First-principles data

PBEsol+U run on cubic CrKRbCsF6 (F-43m) finished: cell volume per atom = 17.6 Å³/atom
PBEsol run on hexagonal VHfN2 (P-6m2) finished: cell volume per atom = 9.9 Å³/atom
PBEsol run on tetragonal PbCsBrCl2 (P4/mmm) finished: cell volume per atom = 37.1 Å³/atom
LDA run on tetragonal AlInSb2 (P-4m2) finished: cell volume per atom = 30.9 Å³/atom